Simulation summary

Crystal; Symmetry; Theory; Splitting of the top two valence bands [eV]
Y2Ge2O7; P-1; r2SCAN; 0.03